{"compound": "W4C3Si", "space_group": "P63/mmc", "system": "N substituting for C (site 1 of 2), 16.7% N", "method": "DFT (PBEsol)", "DOS within ~0.4 eV of EF [states/eV per atom]": 0.584}
{"compound": "Mo2SSe2Te", "space_group": "P3m1", "system": "neutral Te vacancy, 24-atom cell", "method": "rSCAN", "calculated maximum bandgap in the neighbourhood of the Fermi energy [eV]": 0.487, "calculated gap between the highest occupied and lowest unoccupied levels [eV]": 0.487}